When Cs2HgGeO4 in #82 is calculated with r2SCANh, the enthalpy of formation is -1.48 eV per atom.

When Sr3Rh4Pd2Zn6 in I4/mmm is calculated with r2SCAN+rVV10, the enthalpy of formation is -0.42 eV per atom.

We ran GGA-PBE on VCrB in Cmcm and found that its enthalpy of formation is -0.54 eV per atom.

When CaAl2Se4 in #125 is calculated with r2SCAN meta-GGA, the enthalpy of formation is -1.40 eV per atom.

We ran r2SCAN meta-GGA on ScNiAs2 in #164 and found that its enthalpy of formation is -0.79 eV per atom.

We ran r2SCAN meta-GGA on NiV2S4 in #12 (no spin) and found that its enthalpy of formation is -0.94 eV per atom.

When Zr4Au3Al9 in #155 is calculated with r2SCAN meta-GGA, the enthalpy of formation is -0.60 eV per atom.

We ran r2SCAN meta-GGA on Nb3Be2 in #127 and found that its enthalpy of formation is -0.15 eV per atom.

When phosphonitrile chloride in #33 is calculated with rev-vdW-DF2, the enthalpy of formation is -0.64 eV per atom. In the lab, P4N4Cl8 (phase not stated) shows a formation enthalpy of -259.2 kcal/mol (relative to white phosphorus).

When Rb2TiTaTe6 in #13 is calculated with GGA-PBEsol, the enthalpy of formation is -0.64 eV per atom.

We ran r2SCAN+U on vanadia in #80 and found that its enthalpy of formation is -2.22 eV per atom. When V2O5 (Pmmn) is measured, the formation enthalpy is -1552 kJ/mol (298 K).

When Pb3(PO4)2 in C2 is calculated with r2SCAN+rVV10, the enthalpy of formation is -2.10 eV per atom. In experiments on Pb3(PO4)2 (C2/c), the formation enthalpy is -620.3 kcal/mol (single crystal, 298 K).

We ran r2SCAN meta-GGA on Mn2Fe2Pt4B in #123 and found that its enthalpy of formation is -0.36 eV per atom.

We ran GGA-PBE on half-Heusler LiMgBi and found that its enthalpy of formation is -0.43 eV per atom.

We ran r2SCAN meta-GGA on Sr2FeCrO6 in #225 and found that its enthalpy of formation is -2.45 eV per atom.

When silver chromium diselenide in #160 is calculated with GGA-PBE, the enthalpy of formation is -0.36 eV per atom.

When Lu2NpSc2Pt5 in Cmcm is calculated with r2SCAN meta-GGA, the enthalpy of formation is -1.25 eV per atom.

We ran GGA-PBE on SmTiO3Cl in #12 and found that its enthalpy of formation is -3.07 eV per atom.

When Ti3Rh2Cd3 in #189 is calculated with r2SCAN meta-GGA, the enthalpy of formation is -0.42 eV per atom.

We ran r2SCAN+rVV10 on KNbS2 in P63/mmc and found that its enthalpy of formation is -1.42 eV per atom.

When copper hydroxide fluoride in #14 is calculated with r2SCAN+rVV10, the enthalpy of formation is -1.33 eV per atom.

When BeRuS2 in #156 is calculated with r2SCANh, the enthalpy of formation is -0.72 eV per atom.

We ran r2SCAN meta-GGA on Th2Rh3Ge5 in #72 and found that its enthalpy of formation is -0.87 eV per atom.

We ran r2SCAN meta-GGA on Sc2Ni3Al4Si6 in #139 and found that its enthalpy of formation is -0.51 eV per atom.